| compound | case | method | remark | adsorbate binding energy E_b (more negative = stronger binding) [eV] |
|---|---|---|---|---|
| W(CO)6 adsorbed on Ge(100)-(2×1), with one OH and one H on each dimer, and every OH on the same side of the row | coverage 0.78 per nm², intact | r2SCAN+rVV10 | not checked against measurements | -0.58 |
| PH₃/GaSb(110), clean surface | undissociated, 0.63 molecules/nm² | rev-vdW-DF2//r2SCAN+rVV10 | the same calculation in r2SCAN+rVV10 missed its lab check | -0.63 |